First-principles data

- InGaZnO4 quenched into the amorphous state at 3 K ps⁻¹, O atom (bonded to 3 In and 1 Zn at 2.11 to 2.17 Å), sample 3, generated by quenching, no defect introduced: r2SCAN with semicore states (remark: such values missed their lab check; a learned potential made the glass) ¹⁷O NMR quadrupolar coupling parameter C_Q 3.52 MHz